Ga3Al5P7As (R3m), neutral P vacancy (site 3 of 7), 48-atom cell
functional: HSE06
calculated widest gap near the Fermi level: 0.807 eV
calculated gap between filled and empty levels: 0.000 eV

Al3Au2RhHf3 (P-62m)
functional: r²SCAN
density of states within about 0.2 eV of the Fermi level: 0.436 states/eV per atom